Q: What does optB88-vdW//r²SCAN+rVV10 give for the reaction ethanedithiol → C2H5S2* + H* (by S-H scission, with the H going to the surface's N; ethanedithiol = 1,2-ethanedithiol) on clean (100)-oriented TiN surface (1.16 nm² cell) (remark: r2SCAN+rVV10 missed its lab check on barriers)?
A: The ΔE‡ relative to the separated reactants is -0.98 eV.

Q: What does HSE06-D3(BJ)//r²SCAN+rVV10 give for the etch step (*O)2SiF2 + HCl(g) + H2O(g) → (*O)SiClF2 + *OH + H2O(g) (HCl breaking the Si-O back bond, with H2O as the proton's relay) on α-quartz SiO2(0001) with 9.7 geminal silanols per nm² (1.44 nm² cell) (remark: r2SCAN+rVV10 missed its lab check on barriers; a higher saddle may lie on the way; the saddle covers only a later part of the step)?
A: The saddle-point energy relative to the separated-reactant asymptote is 0.61 eV.